Computed values

Crystal & System & Theory & Remark & Result \\
\hline
β-Si$_{3}$N$_{4}$(0001) with 6.0 OH/nm² and 6.0 NH/nm² & reaction O-H* + HfCpCl3 → O-Hf(C5H5)Cl2* + HCl (HfCpCl3 = trichloro(cyclopentadienyl)hafnium), supercell area of 1.50 nm² & rev-vdW-DF2//r2SCAN+rVV10 & not checked against measurements; the gaseous product is hardly bound there; the slab has a lower form & ΔE$_{r}$ for forming the adsorbed products from the non-interacting reactants 0.04 eV \\
Si dangling bond (back-bonded to two Ge and one Si) near the HfO$_{2}$/SiO$_{2}$/Si$_{0.75}$Ge$_{0.25}$(001) interface with Si$_{0.75}$Ge$_{0.25}$ strained to Si & 0.6 Å into the Si0.75Ge0.25 from interface 4, the lower (001) face of Si0.75Ge0.25 against SiO2, total charge 0, reaction: Si• + H2 → Si-H + H & RPBE + transition-state theory with a kT/h prefactor & one path at one site in one model; the released atom ends up bonded, not free; an end point may not be fully relaxed; the same calculation in HSE06 missed its lab check & log10(k$_{forward}$ [s⁻¹]), ZPE included, at 125 °C 1.2; log10(k$_{forward}$ [s⁻¹]), ZPE included, at 400 °C 6.2 \\
aqueous [Cr(C6H5N3)(H2O)5]³⁺ & octahedral, quartet, ligand bound by 1 ring N, protonated at ring N; ligand, in any protonation state: benzotriazole & B3LYP-D4/C-PCM with no outer waters & - & highest harmonic vibrational frequency 3786 1/cm \\
reaction Ir(MeCp)(cod)* → Ir(cyclo[CCH2CH2CHCHCH2CH2CH])(MeCp)* + H* on Ir(111) precovered with 0.6 (MeCp) per nm² & 1.61 nm² cell, cod: 1,5-cyclooctadiene & harmonic transition-state theory on r2SCAN+rVV10//rev-vdW-DF2 & the same calculation in rev-vdW-DF2 missed its lab check on clean surfaces' barriers; any barrier to entering the layer is left out; may be too fast, as any rise to the separated fragments isn't counted & log10 of the reactive sticking coefficient at 300 °C, neglecting site blocking by the layer 0.0 \\
one N atom replacing one O atom in a-InGaZnO$_{4}$ & O site, original bond lengths 1.89 Å (Ga), 2.07 Å (Zn), 2.13 Å (In), 2.15 Å (Zn) & HSE06 (relaxed in HSE06) & a learned potential made the glass; not checked against measurements, and a related check on crystals missed; one site in one model & effective correlation energy U 0.01 eV \\
surface reaction CH$_{3}$C(O)CHCHC(CC)CC(ads) + O(ads) → CH$_{2}$C(O)CHCHC(CC)CC(ads) + OH(ads) on Ru(10$\bar{1}$1) & - & r2SCAN+rVV10//rev-vdW-DF2 & not checked against measurements & reaction energy relative to isolated adsorbed species, without coadsorbate interactions -0.05 eV \\
Si$_{0.5}$Ge$_{0.5}$(100)-2×1 with 1 ML of H (one on every dimer atom) & F atom (in F4S, which has no bond to the surface; bonded to S; F-S 1.56 Å; one of 2 alike) of reacted SF6 (split into F4S (with no bond to the surface) and 2 × F (on Si)), adsorbed at a surface density of 0.82 × 10¹⁴ per cm² & PBEsol ΔSCF on r2SCAN+rVV10 geometries & its lab check passed, but had no case like this; one random arrangement of the alloy; other products may be lower; less sure, as electrons probably drifted into a level that the hole pulls down; a charge-transfer final state, so the main line may lie higher & binding energy E$_{b}$ of the fluorine 1s level with respect to the vacuum level of the surface without adsorbates (calibrated to one measured line) 692.52 eV \\
Sc-doped polar orthorhombic ZrO$_{2}$ (Pca2₁) with Sc on 6.25% of cation sites and charge-compensating vacancies on 1.56% of O sites & Zr$_{30}$Sc$_{2}$O$_{63}$ SQS (one configuration), (001) film, in-plane strain -1% biaxial, single domain, long axis labelled 1, polarization axis labelled 3 with its sense taken from the fluorite parent & DFT (r2SCAN) & not checked against measurements & effective piezoelectric coefficient d$_{33}$,f of a clamped film along the film normal -2.30 pm/V \\